Computed values

Q: What does DFT (PBE) give for Mg2TmMn9 (P63/mmc)?
A: The lattice constant a is 5.055 Å and the lattice constant c is 15.49 Å.

Q: What does DFT-LDA give for CoNiCu2 (P4mm)?
A: The lattice constant a is 2.447 Å, the lattice constant c is 6.992 Å, the density is 9.703 g/cm³, the mean distance to the nearest neighbour is 2.413 Å, the shortest distance from Cu to its first shell of neighbours is 2.447 Å and the longest distance from Cu to its first shell of neighbours is 2.499 Å.

Q: What does PBE+U give for Li2NiGaF7 (Ima2)?
A: The lattice constant a is 10.52 Å, the lattice constant b is 6.784 Å and the lattice constant c is 7.457 Å.

Task: estimate the DFT (PBEsol) result for Pd5AuSn2 (Amm2) (under 12 GPa).
Answer: lattice constant a 4.541 Å, lattice constant b 5.612 Å, lattice constant c 9.511 Å, density 13.24 g/cm³, mean distance to the nearest neighbour 2.733 Å and shortest distance from Au to its first shell of neighbours 2.728 Å

Task: estimate the DFT (PBE) result for PbSnSeTe (P4/mmm) (-1.5% biaxial strain in the (001) plane).
Answer: lattice constant a 4.415 Å, lattice constant c 6.316 Å, density 7.184 g/cm³, mean distance to the nearest neighbour 3.122 Å, shortest distance from Te to its first shell of neighbours 3.122 Å and longest distance from Te to its first shell of neighbours 3.158 Å

Q: What does DFT (PBEsol) give for BaSr2Ti3O9 (P4/mmm) (-1.5% uniaxial strain along [110])?
A: The lattice constant a is 3.900 Å, the lattice constant c is 11.81 Å, the density is 5.551 g/cm³, the mean distance to the nearest neighbour is 2.108 Å, the shortest distance from Ba to its first shell of neighbours is 2.732 Å and the longest distance from Ba to its first shell of neighbours is 2.820 Å.

Q: What does DFT (PBEsol) give for HfTiO4 (hafnium titanate) (P21/m) (under uniaxial strain of +2.4% in the [010] direction)?
A: The lattice constant a is 5.605 Å, the lattice constant b is 3.419 Å, the lattice constant c is 7.140 Å, the density is 7.533 g/cm³, the mean distance to the nearest neighbour is 1.962 Å and the shortest distance from Hf to its first shell of neighbours is 2.033 Å.
When unstrained HfTiO4 (Pbcn) is measured, the density is 7.21 g/cm³.

Task: estimate the DFT (PBEsol) result for BaW6O18 (P6mm) (-3% biaxial strain in the (0001) plane).
Answer: lattice constant a 7.194 Å, lattice constant c 7.646 Å, density 7.407 g/cm³, mean distance to the nearest neighbour 1.925 Å, shortest distance from O to its first shell of neighbours 1.875 Å and longest distance from O to its first shell of neighbours 1.923 Å

Q: What does DFT (PBE) give for TaNbC2 (Cm)?
A: The lattice constant a is 10.50 Å, the lattice constant b is 3.169 Å, the lattice constant c is 8.936 Å, the density is 11.02 g/cm³, the mean distance to the nearest neighbour is 2.227 Å and the β of the conventional cell is 115.2 °.

Task: estimate the DFT (PBEsol) result for NaCoF4 (Cmmm) (-0.5% (001) biaxial strain).
Answer: lattice constant a 6.856 Å, lattice constant b 7.092 Å, lattice constant c 3.135 Å, density 3.440 g/cm³, mean distance to the nearest neighbour 1.955 Å and shortest distance from F to its first shell of neighbours 1.825 Å

Q: What does DFT (PBEsol) give for Ta2O5 (tantalum pentoxide) (Cmmm) (under uniaxial strain of +2.4% in the [010] direction)?
A: The lattice constant a is 3.797 Å, the lattice constant b is 13.32 Å, the lattice constant c is 3.868 Å, the density is 7.500 g/cm³, the mean distance to the nearest neighbour is 1.943 Å and the shortest distance from O to its first shell of neighbours is 1.922 Å.
In the lab, unstrained Ta2O5 (phase not stated) shows a density of 8.02 g/cm³.

Task: estimate the r2SCAN meta-GGA result for ZrMo3C2N2 (P-3m1).
Answer: lattice constant a 2.958 Å, lattice constant c 11.57 Å, density 8.166 g/cm³, mean distance to the nearest neighbour 2.188 Å, shortest distance from C to its first shell of neighbours 2.148 Å and longest distance from C to its first shell of neighbours 2.378 Å

Task: estimate the DFT (PBEsol) result for a freestanding sheet of GeBi2S2Te2.
Answer: lattice constant a 4.097 Å, mean distance to the nearest neighbour 2.848 Å and height between the outermost atoms 10.45 Å

Task: estimate the DFT (PBE) result for SrCaMoWO8 (I-4).
Answer: lattice constant a 5.402 Å, lattice constant c 11.84 Å, density 5.149 g/cm³, mean distance to the nearest neighbour 1.922 Å, shortest distance from Sr to its first shell of neighbours 2.581 Å and longest distance from Sr to its first shell of neighbours 2.611 Å

Task: estimate the PBE+D3(BJ) result for Sb2CO5 (Imm2) (at 1.5 GPa).
Answer: lattice constant a 3.414 Å, lattice constant b 4.495 Å, lattice constant c 13.35 Å, density 5.438 g/cm³, mean distance to the nearest neighbour 1.724 Å and shortest distance from C to its first shell of neighbours 1.282 Å

Q: What does DFT (PBEsol) give for Si3Ge2Sn (P3m1) (under uniaxial strain of +0.75% in the [1-100] direction)?
A: The lattice constant a is 4.049 Å, the lattice constant c is 19.74 Å, the density is 4.146 g/cm³, the mean distance to the nearest neighbour is 2.432 Å, the shortest distance from Ge to its first shell of neighbours is 2.396 Å and the longest distance from Ge to its first shell of neighbours is 2.642 Å.